According to scalar-relativistic r²SCAN, a two-atom system of uncharged Pd and Pt in free space (lowest electronic state identified) has a HOMO energy at 0.4 Å of -4.58 eV, a HOMO energy at 0.45 Å of -4.38 eV, a HOMO energy at 0.5 Å of -5.09 eV, a HOMO energy at 0.6 Å of -5.90 eV, a HOMO energy at 0.7 Å of -5.56 eV and a HOMO energy at 0.8 Å of -5.33 eV.
According to HISS, interstitial O in amorphous Ga-Zn-O with an Ga/Zn atomic ratio of 2/1 (at a site where it rests at charge 0 as a peroxide ion, with O bonded to Ga at 1.89 Å, Ga at 2.00 Å, Zn at 2.45 Å, and O bonded to Zn at 1.97 Å, Ga at 2.07 Å) (remark: a learned potential made the glass; not checked against measurements, and a related check on crystals missed; a single hole may be bound too weakly; one site in one model) has a defect correlation energy U_eff of -1.29 eV.